Computed values

Q: What does CHGNet 0.3.0 (machine-learned potential) give for Cs3ScV2O8 (P-3m1)?
A: The shear modulus (Hill average) is 16.22 GPa, the Young's modulus (Hill average) is 42.75 GPa, the elastic constant C11 is 92.49 GPa, the elastic constant C12 is 40.48 GPa, the elastic constant C13 is 22.61 GPa and the elastic constant C33 is 38.49 GPa.